Compound & Case & Theory & Remark & Absolute energy difference between the two domains [eV] \\
\hline
Y in place of Hf paired with a vacancy of O at the 180° domain wall on (010) in polar orthorhombic (Pca21) HfO2 & with the tetragonal pattern reversed and the polar layers in register, which is locally Pbca, charge +1, defect at (0, 0, 0) and (0.25, -0.25, -0.25) of the non-polar parent's cell, 3-fold O site, one defect per 53 Å² of wall & HSE06 on r2SCAN+rVV10 geometries & not checked against measurements; the defect partly reverses its neighbours; the defect changes its form as the wall passes; uncorrected for its images' field, which can attract the wall & 0.103 \\